2H-MoSe2 [P63/mmc], Pb on Mo's site
functional: r2SCAN+rVV10 with HSE06 band edges
remark: spin-orbit coupling matters here, and is left out; a charge may not be stable
trap level Et − Ev (+1/0): 0.10 eV
trap depth Ec − Et (+1/0): 1.29 eV